r2SCAN run on monoclinic HfO2 (P21/c), interstitial H next to interstitial O, charge -1 (remark: such values missed their lab check) finished: initial-state O 1s binding-energy shift from the perfect crystal (one atom 2.8 Å from the defect's centre) = -0.18 eV, initial-state O 1s binding-energy shift from the perfect crystal (one atom 2.9 Å from the defect's centre) = -0.17 eV, initial-state O 1s binding-energy shift from the perfect crystal (one atom 4.4 Å from the defect's centre) = -0.28 eV, initial-state O 1s binding-energy shift from the perfect crystal (one atom 4.5 Å from the defect's centre) = -0.33 eV